Q: What does r²SCAN give for Y5Hf3N8 (space group R-3m)?
A: The E_form is -1.97 eV atom⁻¹.

Q: What does r²SCAN give for EuCo2As2 (space group I4/mmm)?
A: The E_form is -0.66 eV atom⁻¹.

Task: estimate the r²SCAN result for the random-alloy phase of (LuxIn1−x)2Si2O7 (x = 0.65) (space group C2/m, No. 12).
Answer: E_form -3.14 eV atom⁻¹

Task: estimate the r2SCAN+rVV10 result for Ta2IrTe6 (space group C2/m).
Answer: E_form -0.34 eV atom⁻¹